Computed values

PBE+D4 run on BaMgSe2 in R-3m finished: mh* (harmonic average over directions) = 0.345 m₀